Q: What does r²SCAN give for rhenium monosilicide(1 1 1) surface in P4/nmm?
A: The surface energy is 2.3 J/m².

Q: What does r2SCAN+rVV10 give for the (331) surface of Cs2PbBr6 in Fm-3m?
A: The surface energy is 0.2 J/m².

Q: What does r²SCAN give for intermetallic GdPd2Ga(0 0 1) surface in Pnma?
A: The surface energy is 1.3 J/m².

Task: estimate the r²SCAN result for the (10-11) facet of Ti2SnN (titanium tin nitride) in P6_3/mmc.
Answer: surface energy 1.4 J/m²

Task: estimate the r²SCAN result for 413 MAX phase AlTi4N3(10-11) surface.
Answer: surface energy 2.1 J/m²

Q: What does r²SCAN give for chalcopyrite InGaP2(1 1 0) surface?
A: The surface energy is 0.8 J/m².

Task: estimate the r2SCAN+rVV10 result for intermetallic MgCuIn(3 3 1) surface in F-43m.
Answer: surface energy 1.1 J/m²

Q: What does r²SCAN give for beta-DyAl3(01-12) surface in R-3m?
A: The surface energy is 1.3 J/m².

Q: What does r²SCAN give for hexagonal dysprosium indate(10-10) surface?
A: The surface energy is 1.2 J/m².

Task: estimate the r²SCAN result for the (0 0 1) facet of Pt3Sb (platinum antimonide) in I4/mmm.
Answer: surface energy 1.1 J/m²

Q: What does r²SCAN give for the (0 1 2) facet of Ra5Rh14B10 (radium rhodium boride) in Fmmm?
A: The surface energy is 0.8 J/m².

Q: What does r2SCAN+rVV10 give for the (1 1 0) facet of Li2ZnSnS4 (lithium zinc tin sulfide) in I-42m?
A: The surface energy is 0.8 J/m².